DFT results

PET-OMAD-S (machine-learned potential) predicts that an ordered Zr0.75Ti0.25Rh(110) slab (P4/mmm) (thickness t = 6.6 Å) has a surface energy σ of 1.7 J/m².

HSE03 predicts that a Pd4Mo(10-11) slab (R-3m) (thickness t = 9.5 Å) (remark: doubtful: it includes the strain energy of another functional's geometry) has a surface energy σ of 1.8 J/m².

r2SCAN predicts that the (010) surface of MgCd2SSe2 (Cmc21) (7.3 Å film) has a surface energy σ of 0.4 J/m².

r2SCAN predicts that an AgMgF4(001) slab (P2_1/c) (thickness t = 13.5 Å) has a surface energy σ of 0.6 J/m².

HISS gives a η-UO3(100) slab (thickness t = 5.2 Å) (remark: doubtful: it includes the strain energy of another functional's geometry) a surface energy σ of 0.4 J/m².

r2SCAN gives the (101) surface of PdTl2Br2Cl4 (I4/mmm) (11.3 Å film) a surface energy σ of 0.1 J/m².

HSE06 predicts that a Zn2MgTe3(010) slab (Cc) (thickness t = 13.2 Å) has a surface energy σ of 0.3 J/m².

HSE06 gives a ZnHf5(010) slab (Cmmm) (thickness t = 6.5 Å) (remark: doubtful: it includes the strain energy of another functional's geometry) a surface energy σ of 2.2 J/m².

PBEsol predicts that a Ti4SiBi2(101) slab (I4/mcm) (thickness t = 4.4 Å) has a surface energy σ of 1.5 J/m².

PET-MAD-S 1.6 (machine-learned potential) gives the (10-10) surface of Y3AuAl3Ge2 (P-62m) (6.0 Å film) a surface energy σ of 1.2 J/m².

PET-OMAD-S (machine-learned potential) gives an AlAgPdHf(110) slab (F-43m) (thickness t = 6.8 Å) a surface energy σ of 1.5 J/m².

HSE06 gives the (100) surface of Ag7Cu2 (C2/m) (8.6 Å film) (remark: doubtful: it includes the strain energy of another functional's geometry) a surface energy σ of 1.0 J/m².

HSE12 predicts that a SnLiRbCl6(11-20) slab (P312) (thickness t = 6.5 Å) (remark: doubtful: it includes the strain energy of another functional's geometry) has a surface energy σ of 0.1 J/m².

HSE12+SOC gives the (100) surface of Zn5Se2Te3 (Imm2) (6.3 Å film) (remark: doubtful: it includes the strain energy of another functional's geometry) a surface energy σ of 0.3 J/m².

PBEsol gives the (11-20) surface of Ba2Pd6GeAs (R-3m) (13.3 Å film) a surface energy σ of 0.9 J/m².

MACE-MPA-0 (machine-learned potential) predicts that a VCs2Cl4Br2(101) slab (I4/mmm) (thickness t = 11.9 Å) has a surface energy σ of 0.0 J/m².

r2SCAN gives the (100) surface of AgCuSb (I4/mmm) (6.3 Å film) a surface energy σ of 0.7 J/m².

vdW-DF3-opt1 predicts that an InRuSc(110) slab (I4mm) (thickness t = 9.5 Å) (remark: doubtful: it includes the strain energy of another functional's geometry) has a surface energy σ of 1.7 J/m².

PBEsol predicts that a NbTi(110) slab (P4/mmm) (thickness t = 12.1 Å) has a surface energy σ of 2.2 J/m².

HSE06 predicts that the (110) surface of Hf2FePtSb2 (I-42d) (8.8 Å film) (remark: doubtful: it includes the strain energy of another functional's geometry) has a surface energy σ of 1.8 J/m².

optPBE-vdW gives the (10-10) surface of Zr6SiSb2 (P-62m) (6.5 Å film) (remark: doubtful: it includes the strain energy of another functional's geometry) a surface energy σ of 1.5 J/m².

PBEsol gives a Ti3AsSe3(0001) slab (P6_3/m) (thickness t = 7.0 Å) a surface energy σ of 1.1 J/m².

AM05 predicts that a L21 InCu2Mn(110) slab (thickness t = 8.6 Å) has a surface energy σ of 1.5 J/m².

AM05 gives a GaPtBa(001) slab (P2_13) (thickness t = 13.6 Å) (remark: doubtful: it includes the strain energy of another functional's geometry) a surface energy σ of 0.9 J/m².

GAM predicts that the (110) surface of WIr (P4/mmm) (9.7 Å film) has a surface energy σ of 3.9 J/m².

BEEF-vdW gives a Ru2YGe2(100) slab (I4/mmm) (thickness t = 4.2 Å) (remark: doubtful: it includes the strain energy of another functional's geometry) a surface energy σ of 1.7 J/m².

HSE06 predicts that a double perovskite MnCoY2O6(010) slab (thickness t = 11.1 Å) (remark: doubtful: it includes the strain energy of another functional's geometry) has a surface energy σ of 1.4 J/m².

PBEsol+D3(BJ) predicts that an ordered HgS0.5Se0.5(110) slab (I-42d) (thickness t = 6.4 Å) (remark: doubtful: it includes the strain energy of another functional's geometry) has a surface energy σ of 0.5 J/m².

WC predicts that a Ga2Pd4LaCa(11-20) slab (P-6m2) (thickness t = 10.9 Å) (remark: doubtful: it includes the strain energy of another functional's geometry) has a surface energy σ of 1.3 J/m².

r2SCAN predicts that an Al2PtCa(11-20) slab (R3m) (thickness t = 4.3 Å) has a surface energy σ of 1.2 J/m².

PBEsol predicts that a Cu2RhFe(100) slab (I-4m2) (thickness t = 7.3 Å) has a surface energy σ of 2.3 J/m².

LDA predicts that a Ni2Co7Ir(100) slab (C2/m) (thickness t = 18.7 Å) (remark: doubtful: it includes the strain energy of another functional's geometry) has a surface energy σ of 3.6 J/m².